Simulation summary

Crystal & Case & Theory & Remark & Electric quadrupole coupling constant C_Q of the O-17 nucleus [MHz] \\
\hline
amorphous InGaZnO₄ (a-InGaZnO₄) & O atom (bonded to 2 Ga and 2 Zn; 3.36 Å from the defect) at an O vacancy (charge +2; the missing O was bonded to 2 Ga and 1 Zn; nearest metals Ga at 2.3 Å, Zn at 2.4 Å, Ga at 2.4 Å, Ga at 3.1 Å and In at 3.5 Å) & HSE06 on r²SCAN geometries & such values missed their lab check; a learned potential made the glass & 3.42 \\